With DFT-HSE06, we obtain for the neutral Auᵢ defect in gold silver telluride (Au₂AgTe₄) [C2/c] (28-atom supercell, elemental reference states) (remark: doubtful: it includes the strain energy of another functional's geometry) a formation energy E_f of -0.11 eV.